Computed values

Fe on Mo's site in free-standing monolayer 2H-MoSe2
functional: hybrid DFT (HSE06)
remark: a hybrid suits the metal reservoir poorly; a lower bound, as the guest's own compounds aren't counted; not checked against measurements
neutral defect formation energy (Mo-rich, Fe from bcc Fe): 3.28 eV
neutral defect formation energy (Se-rich, Fe from bcc Fe): 0.97 eV

an adatom of Fe on free-standing monolayer 2H-MoS2
functional: rev-vdW-DF2
remark: not checked against measurements
zero-charge defect formation energy, bcc iron metal reservoir: 2.74 eV

W monovacancy in a freestanding 2H-phase WSe2 monolayer
functional: rev-vdW-DF2
remark: not checked against measurements
zero-charge defect formation energy, bcc tungsten metal reservoir: 5.16 eV
zero-charge formation energy in W-rich growth conditions: 5.16 eV
zero-charge formation energy in Se-rich growth conditions: 3.68 eV

Pt-site Ti in free-standing 1T-PtSe2 single layer
functional: hybrid DFT (HSE06)
remark: a hybrid suits the metal reservoir poorly; a lower bound, as the guest's own compounds aren't counted; not checked against measurements
neutral-state formation energy at Pt-rich chemical potentials, with hexagonal close-packed titanium as the Ti source: -1.84 eV
neutral-state formation energy at Se-rich chemical potentials, with hexagonal close-packed titanium as the Ti source: -3.39 eV